First-principles data

| Formula | Symmetry | Case | Method | Specific surface energy [J m⁻²] |
|---|---|---|---|---|
| Tl2AlInSe4 | I-42m | (100) surface, 8.0 Å film | DFT (PBEsol) | 0.19 |
| zircon-type HfSiO4(110) slab | - | 4.7 Å slab | PET-OMat-S+D3(BJ) (machine-learned potential) | 1.53 |